{"compound": "a-SiO₂ with a surface OH coverage of 4.1 per nm²", "system": "reaction [C2H3O2]* + Ru(acac)3 → acac* + [C2H3O2]Ru(acac)2 (Ru(acac)3 = tris(acetylacetonato)ruthenium) at a full inhibitor layer of acetic acid (bound by AcOH + OH* → C2H3O2* + H2O; 3.4 per nm²), less one molecule per cell,, 1.45 nm² cell, gas at 10 Pa", "method": "transition-state theory on HSE06-D3(BJ)//r2SCAN+rVV10", "remark": "not checked against measurements; crowded by its periodic images; one patch of a glass that a learned potential made; the slab has a lower form; with estimated vibrations", "base-10 logarithm of the per-site net rate in s⁻¹ at 150 °C, assuming no competing reactions": -19.5, "base-10 logarithm of the per-site net rate in s⁻¹ at 250 °C, assuming no competing reactions": -16.8, "base-10 logarithm of the per-site net rate in s⁻¹ at 350 °C, assuming no competing reactions": -14.9}
{"compound": "bare Cu(111)", "system": "reaction [C6H6N]* + RuCpEt(CO)2 → Et* + [C6H6N]Ru(C5H5)(CO)2 (RuCpEt(CO)2 = dicarbonyl(cyclopentadienyl)(ethyl)ruthenium) at a full inhibitor layer of aniline (bound by aniline → C6H6N* + ½ H2; 5.4 per nm²), 1.48 nm² cell, gas at 10 Pa", "method": "transition-state theory on r2SCAN+rVV10", "remark": "not checked against measurements; a surface atom is drawn up, over an unknown barrier; an inhibitor lifts off the surface, over an unknown barrier; from a constrained structure, not a true saddle; the final products' energy is unknown; with estimated vibrations", "base-10 logarithm of the per-site net rate in s⁻¹ at 150 °C, assuming no competing reactions": -40.9, "base-10 logarithm of the per-site net rate in s⁻¹ at 250 °C, assuming no competing reactions": -33.5, "base-10 logarithm of the per-site net rate in s⁻¹ at 350 °C, assuming no competing reactions": -28.4}
{"compound": "(2×1)-O/W(110) with 1/2 ML of O at 3-fold sites", "system": "reaction Hf(NMe2)4 → C8H23HfN4* + H* (by C-H scission, on the surface's metal atoms; Hf(NMe2)4 = tetrakis(dimethylamido)hafnium) at a full inhibitor layer of aniline (bound by aniline → C6H6N* + ½ H2; 3.5 per nm²), less one molecule per cell,, 1.70 nm² cell, gas at 10 Pa", "method": "transition-state theory on r2SCAN+rVV10", "remark": "not checked against measurements; a product has no bond to the surface, and might desorb; assumes that the H is carried off; with estimated vibrations", "base-10 logarithm of the per-site net rate in s⁻¹ at 150 °C, assuming no competing reactions": 0.2, "base-10 logarithm of the per-site net rate in s⁻¹ at 250 °C, assuming no competing reactions": -1.2, "base-10 logarithm of the per-site net rate in s⁻¹ at 350 °C, assuming no competing reactions": -2.2}
{"compound": "a-HfO₂ with a surface OH coverage of 6.7 per nm²", "system": "reaction Si2H6 → SiH2(SiH3)* + H*, 1.19 nm² cell, gas at 10 Pa", "method": "transition-state theory on ωB97M-V//r2SCAN+rVV10", "remark": "r2SCAN+rVV10 missed its lab check on sticking probabilities; a lower path may exist; one patch of a glass that a learned potential made; other bonds change too; the product can fall back, so it assumes a further step that takes 1 s; the saddle may be that of another motion; with estimated vibrations", "base-10 logarithm of the per-site net rate in s⁻¹ at 150 °C, assuming no competing reactions": -11.7, "base-10 logarithm of the per-site net rate in s⁻¹ at 250 °C, assuming no competing reactions": -12.1, "base-10 logarithm of the per-site net rate in s⁻¹ at 350 °C, assuming no competing reactions": -12.3, "base-10 logarithm of the per-site net rate in s⁻¹ at 450 °C, assuming no competing reactions": -12.5}
{"compound": "bare TiN(100) slab", "system": "reaction TiBr4 → TiBr3* + Br* at a full inhibitor layer of aniline (bound by aniline → C6H6N* + ½ H2; 4.5 per nm²), less one molecule per cell,, 1.78 nm² cell, gas at 10 Pa", "method": "transition-state theory on r2SCAN+rVV10", "remark": "not checked against measurements; from a constrained structure, not a true saddle; the product can fall back, so it assumes a further step that takes 1 s; the top may be a constrained point on the way into the layer; with estimated vibrations", "base-10 logarithm of the per-site net rate in s⁻¹ at 250 °C, assuming no competing reactions": -3.8, "base-10 logarithm of the per-site net rate in s⁻¹ at 400 °C, assuming no competing reactions": -5.8, "base-10 logarithm of the per-site net rate in s⁻¹ at 550 °C, assuming no competing reactions": -7.1}